First-principles data

compound	space group	case	theory	result	measured
orthorhombic NbCd	Pmma, #51	-	GGA-PBE	D(E) averaged from about 0.2 eV below to about 0.2 eV above EF 0.810 states/eV per atom; mean Fermi velocity ⟨vF⟩ 3.644 10⁵ m/s	-
hexagonal TaMoS4	P-6m2, #187	-	TPSS	D(E) averaged from about 0.2 eV below to about 0.2 eV above EF 0.386 states/eV per atom	-
γ′-TiNi3	-	-	GGA-PBEsol	D(E) averaged from about 0.2 eV below to about 0.2 eV above EF 0.493 states/eV per atom; mean Fermi velocity ⟨vF⟩ 1.906 10⁵ m/s; shear modulus (VRH average) 107.1 GPa; modulus of elasticity (Hill average) 275.2 GPa; c11 318.4 GPa; c12 161.5 GPa	-
tetragonal LaAl4	I4/mmm, #139	on the lattice of SrAl4	GGA-PBEsol	D(E) averaged from about 0.2 eV below to about 0.2 eV above EF 0.520 states/eV per atom	-
bcc tantalum	-	-	GGA-PBEsol	D(E) averaged from about 0.2 eV below to about 0.2 eV above EF 1.309 states/eV per atom; mean Fermi velocity ⟨vF⟩ 6.097 10⁵ m/s; shear modulus (VRH average) 71.50 GPa; modulus of elasticity (Hill average) 192.4 GPa; c11 288.9 GPa; c12 166.8 GPa	shear modulus = 68.9 GPa (293 K, isotropic aggregate), Young's modulus = 185.7 GPa (bcc, polycrystal, 298 K), C11 = 267 GPa (bcc, single crystal, 298 K), C12 = 161 GPa (single crystal, 300 K)
orthorhombic ordered InAs0.5Sb0.5	Pmm2, #25	-	LDA+SOC	D(E) averaged from about 0.2 eV below to about 0.2 eV above EF 0.388 states/eV per atom	-
MAX-phase Mo2GaC	-	-3.6% biaxial strain in the (11-20) plane, other dimensions held	r²SCAN	D(E) averaged from about 0.2 eV below to about 0.2 eV above EF 0.488 states/eV per atom; strain energy Es 58.42 meV/atom; mean biaxial stress (tension positive) -21.44 GPa	-
zinc-blende gallium bismuthide	-	-	GGA-PBE	D(E) averaged from about 0.2 eV below to about 0.2 eV above EF 0.126 states/eV per atom	-
monoclinic Co2PtNiSi4	Pm, #6	+1% biaxial strain in the (010) plane	GGA-PBE	D(E) averaged from about 0.2 eV below to about 0.2 eV above EF 0.320 states/eV per atom	-
tetragonal AuCu2	I4/mmm, #139	+0.5% uniaxial strain along [110]	WC	D(E) averaged from about 0.2 eV below to about 0.2 eV above EF 0.301 states/eV per atom; mean Fermi velocity ⟨vF⟩ 10.27 10⁵ m/s	-
Zn3S2Se	P-3m1	-	GGA-PBEsol	D(E) averaged from about 0.2 eV below to about 0.2 eV above EF 0.192 states/eV per atom	-
rhombohedral ZrMoN2	R-3m, #166	-	LAK	D(E) averaged from about 0.2 eV below to about 0.2 eV above EF 0.524 states/eV per atom	-